Calculated properties

HSE06 gives a neutral Rh vacancy in Hg2Rh (space group P4/mmm) (simulation box of 24 atoms) a density of states within about 0.4 eV of the Fermi level of 0.299 states/eV per atom. HISS gives the (0001) facet of MgNiO3 (space group R-3) (4.5 Å thick) a calculated smallest direct gap of 4.034 eV. PET-OMat-S (machine-learned potential) predicts that Y3Pt2PdIn2Sn (space group Amm2) has a lowest optical phonon at the zone centre (negative if imaginary) of 81.48 cm⁻¹. LDA predicts that an As dopant on a S site in Pt2SSeTe2 (space group P-3m1) (1 in every 6 substituted) (remark: doubtful: it includes the strain energy of another functional's geometry) has a substitution energy of 0.28 eV.